| formula | symmetry | functional | formation energy from the elements [eV atom⁻¹] |
|---|---|---|---|
| Bi2PdHfSe6 | P1 | r2SCAN+rVV10 | -0.7 |